DFT results

Formula; Theory; Shortest adsorbate-to-substrate Al–Ru bond distance [Å]; Shortest aluminum-aluminum bond from adsorbate to surface [Å]; Shortest adsorbate-to-substrate O–Al bond distance [Å]; Shortest adsorbate-to-substrate O–Ru bond distance [Å]; Al–O bond length in the adsorbate [Å]
AlO adsorbed on Al/Ru-terminated RuAl(110); rev-vdW-DF2; 2.47; 2.69; 1.95; 2.34; 1.89